Calculated properties

| Compound | System | Method | Remark | Activation energy relative to the separately adsorbed reactants [eV] |
|---|---|---|---|---|
| conversion of adsorbed cod and O into adsorbed cyclo[CH2CH2CHCHCH2CHCHCH] and OH on Ir(100) | cod: 1,5-cyclooctadiene | RPBE//rev-vdW-DF2 | - | 1.10 |
| surface reaction Al(CH3)3Br* + ZrBr3* → Al(CH3)2Br* + Zr(CH3)Br3* on an Al-terminated (110) slab of D0_23 ZrAl3 | - | RPBE//rev-vdW-DF2 | the saddle is only one stage's, and another may be higher; DFT didn't follow the whole path | 0.45 |
| reaction of adsorbed MoO2Br2 with adsorbed SiH3 to adsorbed MoO2Br and adsorbed SiH3Br on Mo/Si-terminated tetragonal MoSi2(110) | - | r²SCAN+rVV10//rev-vdW-DF2 | the same calculation in rev-vdW-DF2 missed its lab check; close to its periodic image, so may depend on the cell's size | 0.83 |
| reaction Ti(N(CH3)2)3(Cp)* + H* → Ti(N(CH3)2)3* + CpH* on Si-terminated C49-TiSi2(021) (axes a < c < b) | - | RPBE//rev-vdW-DF2 | the path may rise further; only an estimate, as no saddle converged | 1.98 |
| reaction Rh(acac)(cod)* + H* → Rh(cod)* + Hacac* on Rh(100) | Hacac: acetylacetone (enol), acac: acetylacetonate, cod: 1,5-cyclooctadiene | RPBE//rev-vdW-DF2 | the saddle is only one stage's, and another may be higher; DFT didn't follow the whole path | 0.90 |
| reaction Cu(P(CH3)3)(acac)* + H* → Cu(P(CH3)3)* + Hacac* on Al-terminated θ-CuAl2(001) precovered with 16.4 H per nm² | 1.83 nm² cell, Hacac: acetylacetone (enol), acac: acetylacetonate | rev-vdW-DF2 | this method missed its lab check on clean surfaces' barriers; the surface itself rearranges; a bond is so stretched that an adsorbate may be little more than its pieces; the layer rearranges into a higher form than its reference, and a lower one may exist; an adsorbed state may be short-lived; it may split as it lands; the barrier may be far too high, as the path may not begin at the reactant's lowest pose; may include a further rebuilding of the surface; only an estimate, as no saddle converged | 2.00 |
| reaction hfac* + HI* → Hhfac* + I* on Cu(111) | Hhfac: hexafluoroacetylacetone (enol), hfac: hexafluoroacetylacetonate | optB88-vdW//rev-vdW-DF2 | the same calculation in rev-vdW-DF2 missed its lab check; the path may rise further; only an estimate, as no saddle converged | 0.15 |
| *Ti(CH3)Cl3 + *AlI2 → *Ti(CH3)Cl2 + *AlClI2 on Al-terminated Al3Ti(110) | - | rev-vdW-DF2 | this method missed its lab check | 0.45 |
| reaction Ru(CH2CHCHCH2)(PhEt)* + O* → Ru(CH2CHCHCH2)* + cyclo[C(CH2CH3)(O)CHCHCHCHCH]* on Ru(0001) precovered with 7.5 O per nm² | 1.59 nm² cell, PhEt: ethylbenzene | optB88-vdW//rev-vdW-DF2 | the same calculation in rev-vdW-DF2 missed its lab check on clean surfaces' barriers; an adsorbate's ring lies on the surface, and has nearly left its metal; an adsorbed state may be short-lived; the barrier may be far too high, as the path may not begin at the reactant's lowest pose; the barrier may be too low, as DFT didn't follow the whole path; DFT didn't follow the whole path | 1.49 |
| MoCl5* + H* → MoCl4* + HCl* over Mo(321) at an H precoverage of 10.8 per nm² | in-plane cell area 1.11 nm² | RPBE//rev-vdW-DF2 | it may split as it lands; the barrier may be far too high, as the path may not begin at the reactant's lowest pose; the layer rearranges into a higher form than its reference, and a lower one may exist; the path's real top is probably higher; only an estimate, as no saddle converged | 1.78 |
| reaction Ni(CH3CH(CH2)CH3)Cl* + H* → NiCl* + CH3CH(CH3)CH3* on Al-terminated NiAl(100) | - | rev-vdW-DF2 | this method missed its lab check | 0.99 |
| conversion of adsorbed Hf(NH)I3 and adsorbed hydrogen into adsorbed Hf(NH)I2 and adsorbed HI on Hf/N-terminated HfN(100) | - | r²SCAN+rVV10//rev-vdW-DF2 | the same calculation in rev-vdW-DF2 missed its lab check; freeing the products takes more than this barrier; a reactant or product has no intact minimum | 3.30 |
| the reaction ScI3* + Al* → ScI2* + AlI* on Al/Sc-terminated Al3Sc(111) precovered with 16.4 Al per nm² | 1.16 nm² cell | r²SCAN+rVV10//rev-vdW-DF2 | the same calculation in rev-vdW-DF2 missed its lab check on clean surfaces' barriers; the surface itself rearranges; the layer rearranges into a lower form than its reference; an adsorbed state may be short-lived; a lower minimum lies just before the saddle | 0.54 |
| formation of Hacac* and Pt(acac)* from Pt(acac)2* and H* on Pt(111) | Hacac: acetylacetone (enol), acac: acetylacetonate | optB88-vdW//rev-vdW-DF2 | the same calculation in rev-vdW-DF2 missed its lab check; the saddle is only one stage's, and another may be higher; DFT didn't follow the whole path | 1.39 |
| reaction Al(N(CH3)2)2* + CuCl* → Al(N(CH3)2)2Cl* + Cu* on Al/Cu-terminated η2-CuAl(001) (axes b < c < a) | - | r²SCAN+rVV10//rev-vdW-DF2 | the same calculation in rev-vdW-DF2 missed its lab check | 1.18 |
| the reaction HfF* + H* → Hf* + HF* on Si-terminated HfSi(210) (axes b < c < a) | - | RPBE//rev-vdW-DF2 | a lower minimum lies just before the saddle | 2.62 |
| the reaction H2O* + O* → 2 OH* on Si-terminated NbSi2(10-12) precovered with 13.7 O per nm² | 1.53 nm² cell | optB88-vdW//rev-vdW-DF2 | the same calculation in rev-vdW-DF2 missed its lab check on clean surfaces' barriers; the surface itself rearranges; the layer rearranges into a lower form than its reference; the layer rearranges into a higher form than its reference, and a lower one may exist; the layer has a lower arrangement that the search missed; may include a further rebuilding of the surface; the barrier may be too low, as DFT didn't follow the whole path | 0.05 |
| reaction H2* + Cl* → HCl* + H* on Al-terminated RuAl(100) precovered with 5.6 Cl per nm² | in-plane cell area 1.07 nm² | r²SCAN+rVV10//rev-vdW-DF2 | the same calculation in rev-vdW-DF2 missed its lab check on clean surfaces' barriers; the search may have missed a lower arrangement of the layer | 1.20 |
| reaction Co(EtCp)2* + H* → Co(EtCp)* + EtCpH* on Co/Si-terminated CoSi2(110) | EtCpH: 1-ethylcyclopentadiene | rev-vdW-DF2 | this method missed its lab check; DFT didn't follow the whole path | 1.65 |
| conversion of adsorbed Si2H6 and adsorbed fluorine into adsorbed SiH3SiH2 and adsorbed HF on Si/Ti-terminated Ti5Si3(0001) | - | r²SCAN+rVV10//rev-vdW-DF2 | the same calculation in rev-vdW-DF2 missed its lab check; run without spin, with rev-vdW-DF2's change with spin added; the program warned about an electronic state; a much lower path may exist | 3.10 |
| reaction W(C6H6)* + O* → W(cyclo[CCHCHCHCHCH])* + OH* on W(110) | - | rev-vdW-DF2 | this method missed its lab check; an adsorbate's ring lies on the surface, and has nearly left its metal; the barrier may be far too high, as the path may not begin at the reactant's lowest pose | 2.01 |
| the reaction Mo((CH3)3CN)2(N(CH3)2)2* + H* → Mo((CH3)3CN)2(N(CH3)2)* + HN(CH3)2* on Si-terminated Mo5Si3(110) | - | optB88-vdW//rev-vdW-DF2 | the same calculation in rev-vdW-DF2 missed its lab check; the saddle is only one stage's, and another may be higher; DFT didn't follow the whole path | 1.52 |
| step SiH4* + Cl* → SiH3* + HCl* on Si-terminated NiSi2(111) at a pre-existing Cl coverage of 9.5 per nm² | in-plane cell area 1.15 nm² | optB88-vdW//rev-vdW-DF2 | the same calculation in rev-vdW-DF2 missed its lab check on clean surfaces' barriers; the surface itself rearranges; the barrier may be too high, as the path starts above the reactants' lowest state; the layer rearranges into a higher form than its reference, and a lower one may exist | 3.05 |